Calculations on the Rh-Bi compound Rh$_2$Bi$_5$ (No. 15) with r2SCAN+rVV10 yield a plasma frequency of 3.24 eV, a rms Fermi velocity of 4.39 ×10⁵ m/s, a resistivity times mean free path of 22.4 ×10⁻¹⁶ Ω m², a lowest plasma frequency of 2.78 eV, a highest plasma frequency of 3.85 eV and a resistivity times mean free path along best axis of 16.6 ×10⁻¹⁶ Ω m². Calculations on the copper palladium rhodium oxide CuPdRh$_2$O$_6$ (No. 65) with r2SCAN+U yield a plasma frequency of 1.59 eV, a rms Fermi velocity of 2.01 ×10⁵ m/s, a resistivity times mean free path of 43.0 ×10⁻¹⁶ Ω m², a lowest plasma frequency of 0.73 eV, a highest plasma frequency of 2.45 eV and a resistivity times mean free path along best axis of 19.2 ×10⁻¹⁶ Ω m². Calculations on the nickel platinum antimonide NiPt$_6$Sb (No. 69) with r²SCAN yield a plasma frequency of 4.34 eV, a rms Fermi velocity of 3.54 ×10⁵ m/s, a resistivity times mean free path of 11.3 ×10⁻¹⁶ Ω m², a lowest plasma frequency of 3.76 eV, a highest plasma frequency of 4.76 eV and a resistivity times mean free path along best axis of 9.13 ×10⁻¹⁶ Ω m². Calculations on the strontium lanthanum gold germanide SrLaAu$_2$Ge$_2$ (No. 44) with r²SCAN yield a plasma frequency of 3.07 eV, a rms Fermi velocity of 4.21 ×10⁵ m/s, a resistivity times mean free path of 23.8 ×10⁻¹⁶ Ω m², a lowest plasma frequency of 2.90 eV, a highest plasma frequency of 3.21 eV and a resistivity times mean free path along best axis of 23.2 ×10⁻¹⁶ Ω m².